Within r²SCAN, MnZr2Ge2 in #12 is found to have an elastic constant (C44) of 98.1 GPa, an elastic constant (C55) of 75.1 GPa, an elastic constant (C66) of 94.0 GPa, an elastic constant (C15) of -7.2 GPa, an elastic constant (C25) of -3.7 GPa and an elastic constant (C35) of 5.1 GPa.

Ag2CoAlF7 in P-1 was studied in r2SCAN+U, where its elastic constant (C45) equals -0.6 GPa, its elastic constant (C46) equals 0.2 GPa and its elastic constant (C56) equals -3.6 GPa.

Cd4HgSe5 in #160 was studied in r2SCAN+rVV10, where its elastic constant (C11) equals 77.8 GPa, its elastic constant (C12) equals 44.4 GPa, its elastic constant (C13) equals 39.6 GPa, its elastic constant (C33) equals 81.7 GPa, its elastic constant (C44) equals 12.1 GPa and its elastic constant (C14) equals -6.4 GPa.

AgCuRb4As2 in #12 was studied in r2SCAN+rVV10, where its elastic constant (C11) equals 41.0 GPa, its elastic constant (C12) equals 11.9 GPa, its elastic constant (C13) equals 21.5 GPa, its elastic constant (C22) equals 47.6 GPa, its elastic constant (C23) equals 8.0 GPa and its elastic constant (C33) equals 32.7 GPa.

Within r²SCAN, In6Ir4Ba in #121 is found to have an elastic constant (C11) of 147 GPa, an elastic constant (C12) of 88.8 GPa, an elastic constant (C13) of 89.7 GPa, an elastic constant (C33) of 165 GPa, an elastic constant (C44) of 38.3 GPa and an elastic constant (C66) of 25.2 GPa.

Within r²SCAN, La2Pt5Ga4 in Fmmm is found to have an elastic constant (C44) of 49.5 GPa, an elastic constant (C55) of 58.9 GPa and an elastic constant (C66) of 41.7 GPa.

Ni2HfYAs2 in #194 was studied in r²SCAN, where its elastic constant (C11) equals 263 GPa, its elastic constant (C12) equals 132 GPa, its elastic constant (C13) equals 68.7 GPa, its elastic constant (C33) equals 201 GPa and its elastic constant (C44) equals 80.1 GPa.

Within r2SCAN+rVV10, Zn2Sr3As4 in #12 is found to have an elastic constant (C11) of 104 GPa, an elastic constant (C12) of 27.5 GPa, an elastic constant (C13) of 24.1 GPa, an elastic constant (C22) of 97.3 GPa, an elastic constant (C23) of 41.6 GPa and an elastic constant (C33) of 95.6 GPa.

Within r²SCAN, SnRh6Mo in #123 is found to have an elastic constant (C11) of 396 GPa, an elastic constant (C12) of 187 GPa, an elastic constant (C13) of 182 GPa, an elastic constant (C33) of 370 GPa, an elastic constant (C44) of 142 GPa and an elastic constant (C66) of 177 GPa.

Within r²SCAN, Pt2MgSc2Y in #164 is found to have an elastic constant (C11) of 147 GPa, an elastic constant (C12) of 91.5 GPa, an elastic constant (C13) of 57.0 GPa, an elastic constant (C33) of 107 GPa, an elastic constant (C44) of 33.3 GPa and an elastic constant (C14) of -1.7 GPa.

Within r2SCAN+rVV10, C10H15LiO2S in P-1 is found to have an elastic constant (C45) of 1.9 GPa, an elastic constant (C46) of 0.0 GPa and an elastic constant (C56) of 0.9 GPa.

MoY2O6 in #15 was studied in r²SCAN, where its elastic constant (C46) equals 9.5 GPa.

Within r²SCAN, BaCa6O(PO4)4 in R-3m is found to have an elastic constant (C11) of 176 GPa, an elastic constant (C12) of 74.2 GPa, an elastic constant (C13) of 58.1 GPa, an elastic constant (C33) of 162 GPa, an elastic constant (C44) of 52.3 GPa and an elastic constant (C14) of -14.2 GPa.

Within r²SCAN, CuScTiS4 in Imma is found to have an elastic constant (C11) of 149 GPa, an elastic constant (C12) of 53.3 GPa, an elastic constant (C13) of 65.6 GPa, an elastic constant (C22) of 142 GPa, an elastic constant (C23) of 72.6 GPa and an elastic constant (C33) of 131 GPa.

Within r2SCAN+rVV10, ZrH2P2O6 in #147 is found to have an elastic constant (C15) of 3.6 GPa.

Within r2SCAN+rVV10, CaUAs2 in R-3m is found to have an elastic constant (C11) of 127 GPa, an elastic constant (C12) of 32.8 GPa, an elastic constant (C13) of 44.7 GPa, an elastic constant (C33) of 103 GPa, an elastic constant (C44) of 51.5 GPa and an elastic constant (C14) of 17.0 GPa.

Within r²SCAN, Ti2CrIr2PdAl2 in P-4m2 is found to have an elastic constant (C11) of 332 GPa, an elastic constant (C12) of 86.9 GPa, an elastic constant (C13) of 169 GPa, an elastic constant (C33) of 258 GPa, an elastic constant (C44) of 124 GPa and an elastic constant (C66) of 44.6 GPa.

YCu4Ge2 in Cmmm was studied in r²SCAN, where its elastic constant (C11) equals 204 GPa, its elastic constant (C12) equals 102 GPa, its elastic constant (C13) equals 46.0 GPa, its elastic constant (C22) equals 166 GPa, its elastic constant (C23) equals 97.7 GPa and its elastic constant (C33) equals 200 GPa.

Pd5Mo in #65 was studied in r²SCAN, where its elastic constant (C11) equals 277 GPa, its elastic constant (C12) equals 162 GPa, its elastic constant (C13) equals 160 GPa, its elastic constant (C22) equals 272 GPa, its elastic constant (C23) equals 157 GPa and its elastic constant (C33) equals 281 GPa.

Within r²SCAN, Ga2Cu2TeSe3 in #5 is found to have an elastic constant (C44) of 42.0 GPa, an elastic constant (C55) of 27.9 GPa, an elastic constant (C66) of 42.1 GPa, an elastic constant (C15) of -11.5 GPa, an elastic constant (C25) of 0.5 GPa and an elastic constant (C35) of 11.1 GPa.

Within r²SCAN, Ga2IrLa2 in #12 is found to have an elastic constant (C46) of -8.1 GPa.

C11H10Cl2N4OZn in #43 was studied in r2SCAN+rVV10, where its elastic constant (C11) equals 24.4 GPa, its elastic constant (C12) equals 7.3 GPa, its elastic constant (C13) equals 14.7 GPa, its elastic constant (C22) equals 20.6 GPa, its elastic constant (C23) equals 13.2 GPa and its elastic constant (C33) equals 36.3 GPa.

Sr2TbCu2GaO7 in Ima2 was studied in r²SCAN, where its elastic constant (C44) equals 70.5 GPa, its elastic constant (C55) equals 51.1 GPa and its elastic constant (C66) equals 54.6 GPa.

Sc4O5 in #87 was studied in r²SCAN, where its elastic constant (C16) equals -23.7 GPa.